3C-SiC, substitutional zirconium on the silicon site (Zr(Si)), neutral by r2SCAN + T-matrix and Boltzmann transport (remark: this method missed its lab check; may not be converged in the phonon mesh) => lattice heat conductivity for 1 × 10¹⁷ defects per cubic centimetre at 300 K 501 W m⁻¹ K⁻¹, phonon thermal conductivity at 300 K and a defect density of 1 × 10¹⁸ cm⁻³ 473 W m⁻¹ K⁻¹, κL at 300 K with 1 × 10¹⁹ defects/cm³ 376 W m⁻¹ K⁻¹, lattice contribution to the thermal conductivity at 300 K with 1 × 10²⁰ defects per cm³ 210 W m⁻¹ K⁻¹